Simulation summary

compound & symmetry & theory & average v$_F$ [10⁵ m/s] \\
\hline
Ca$_2$In & I4/mmm & optB88-vdW & 5.225 \\